We ran MS2 on tetragonal Mn$_{2}$Al$_{2}$PbSn (P4mm) and found that its magnetization M is 0.57 Bohr magnetons per atom.
We ran DFT-PBE on MnS2 (Pnnm) and found that its magnetization M is 0.00 Bohr magnetons per atom.